According to vdW-DF-cx, In2Te2ClBr (Cm) has a computed smallest direct gap of 1.733 eV.